Co_5 cluster on the clean m-HfO2(-111) surface, lowest-energy geometry found, no chemical reaction with the support | r2SCAN+rVV10 (remark: this method missed its lab check; the reference is hcp Co, though this method puts fcc lower) | excess energy per atom relative to the bulk metal 1.71 eV
Ir cluster with 3 atoms on a free-standing MoS2 single layer containing V_S at one in 16 top S sites, lowest-energy geometry found, no chemical reaction with the support | rev-vdW-DF2 (remark: the same calculation in r2SCAN+rVV10 missed its lab check) | excess energy per atom relative to the bulk metal 2.16 eV | cluster binding energy per atom with respect to atoms in vacuum (> 0 if bound) 5.55 eV
Rh_3 on clean Ge(100)-p(2×2) with buckled dimers, lowest energy found, reactions with the surface allowed | r2SCAN+rVV10 (remark: this method missed its lab check; may include a change of the surface itself; an atom lies within the surface; it reacts with the surface, and a lower structure may well be missing) | excess energy per atom relative to the bulk metal 0.30 eV | cluster binding energy per atom with respect to atoms in vacuum (> 0 if bound) 5.48 eV
a 3-atom Ru cluster on α-cristobalite SiO2(101) with 4.9 F per nm², lowest form found, unreacted with the surface | PBEsol (remark: the same calculation in r2SCAN+rVV10 missed its lab check; rests on an intact structure that is metastable against reacting with the surface) | excess energy per atom relative to the bulk metal 4.39 eV | cluster binding energy per atom with respect to atoms in vacuum (> 0 if bound) 3.38 eV
a 3-atom Co cluster on monolayer MoSe2, lowest form found, unreacted with the surface | r2SCAN+rVV10 (remark: this method missed its lab check; rests on an intact structure that is metastable against reacting with the surface; the reference is hcp Co, though this method puts fcc lower) | excess energy per atom relative to the bulk metal 2.46 eV
Ta_5 on clean Si(100)-p(2×2) with buckled dimers, lowest-energy geometry found, no chemical reaction with the support | rev-vdW-DF2 (remark: the same calculation in r2SCAN+rVV10 missed its lab check; an atom lies within the surface; a larger cell may hold a lower, longer shape; rests on an intact structure that is metastable against reacting with the surface; a cluster reacted with the surface in this method; the flat form isn't level) | excess energy per atom relative to the bulk metal 1.16 eV | cluster binding energy per atom with respect to atoms in vacuum (> 0 if bound) 7.10 eV | fragmentation energy into adsorbed clusters of 3 and 2 atoms 2.06 eV
2-atom Pd cluster on TiN(111) capped by 1 ML NH occupying the N sites of the following layer, lowest-energy geometry found, no chemical reaction with the support | RPBE (remark: the same calculation in r2SCAN+rVV10 missed its lab check; this method wrongly makes the bulk metal magnetic; an idealized termination; the flat form isn't level) | excess energy per atom relative to the bulk metal 2.21 eV
supported Co_5 cluster on bare c-TaN(100) with a distorted substrate, lowest-energy geometry found, no chemical reaction with the support | r2SCAN+rVV10 (remark: this method missed its lab check; the slab's magnetism may be an artefact; a soft, vacancy-free slab, unlike the real crystal; the reference is hcp Co, though this method puts fcc lower) | excess energy per atom relative to the bulk metal 1.22 eV